Calculated properties

When atomic O adsorbed on hydroxylated rutile SnO2(110), with 4.7 terminal OH and 4.7 bridging OH per nm² (coverage of 0.78 nm⁻²) is calculated with HSE06-D3//r2SCAN+rVV10 (remark: not checked against measurements; depends on the slab's thickness; at best metastable, as a reacted form is lower in r2SCAN+rVV10; a bond of the surface opens), the adsorption energy (negative if bound) is -1.24 eV and the adsorption energy (against half a free O2 molecule) is 1.47 eV.
When HI adsorbed on bare anatase TiO2(101) (coverage 0.86 per nm², intact) is calculated with rev-vdW-DF2//r2SCAN+rVV10 (remark: not checked against measurements; at best metastable, as a reacted form is lower in r2SCAN+rVV10), the adsorption energy (negative if bound) is -0.44 eV.